compound, space group, system, method, remark, result, expt.
MoVS3Se, "P1, no. 1", "Nb_{Mo} (next to 4 S and 2 Se), 1 of 4 replaced", r2SCAN, doubtful: it includes the strain energy of another functional's geometry, energy of substitution -0.77 eV, -
CoPtNi2, "I-4m2, no. 119", "(100) surface, 9.0 Å thick film", PBEsol, -, γ_surf 2.62 J m-2, -
RbNaCdO2, "C2/c, no. 15", "(001) surface, 4.8 Å thick film", PBEsol, -, computed direct band gap 1.691 eV, -
Fe3Al2Ge, "P63/mmc, no. 194", "(10-10) surface, 4.2 Å thick film", HSE06, -, N(E) within ~0.2 eV of EF 0.162 states/eV per atom; spin polarization P close to the Fermi level 30.74 %; maximum local spin moment 2.924 Bohr magnetons, -
rock-salt indium(III) arsenide, -, "Ru_{In}, 1 of 16 replaced", PBEsol, -, N(E) within ~0.4 eV of EF 0.516 states/eV per atom, -
ZrIn3, "I4/mmm, no. 139", "(100) surface, 6.3 Å thick film", LDA, doubtful, N(E) within ~0.2 eV of EF 0.860 states/eV per atom, -
MgHgS2, R-3m, "neutral Mg-on-Hg antisite, 28-atom cell", DD-r2SCANH, -, computed width of the largest electronic gap close to EF 2.828 eV; computed HOMO-LUMO energy gap ΔEHL 2.828 eV, -
Ga3Al4N7, C2/m, "Hg substituting for Al (site 2 of 2), 1 in 16", N12-SX, -, computed width of the largest electronic gap close to EF 1.885 eV; computed HOMO-LUMO energy gap ΔEHL 0.878 eV; total spin magnetic moment of the cell 1 Bohr magnetons; maximum local spin moment 0.185 Bohr magnetons, -
Ti2W3, "R-3m, no. 166", "(0001) surface, 13.7 Å thick film", PBEsol, -, γ_surf 2.83 J m-2, -
zirconium oxide (ZrO2), "P4/nbm, no. 125", -, HSE06, -, lattice parameter along the a axis 5.109 Å; cell length c 5.075 Å; theoretical density 6.178 g/cm^3; average nearest-neighbor distance 2.076 Å; mean Zr–neighbor distance (4 nearest neighbors) 2.127 Å, "ZrO2 (monoclinic, P21/c): density 5.83 g/cm³ (theoretical (fully dense))"
H2MnOCl2, "Pnma, no. 62", -, PBEsol, -, total magnetic moment per atom 0.83 μB per atom, -
MgCd2ZnS4, "R3m, no. 160", -, PBEsol, without LO-TO splitting, maximum zone-center phonon frequency (no LO-TO splitting) 371 cm-1, -
tetragonal AIS, -, -, LDA, doubtful: it includes the strain energy of another functional's geometry, E_form -0.48 eV atom⁻¹, -
Ti6RuAlC4, "P-6m2, no. 187", "neutral Ru_{Ti} (site 1 of 3), 48-atom supercell", r2SCAN, -, average outward displacement of the defect's nearest neighbors 0.015 Å; largest host-atom relaxation distance 0.059 Å, -
Cd2HgS2Te, "Imm2, no. 44", "(100) surface, 12.9 Å thick film", HSE06, -, computed E_gap 1.87 eV, -
CsSrBr3, R-3, "(11-20) surface, 8.1 Å film", sX-LDA, -, ionization potential (IP) 7.35 eV, -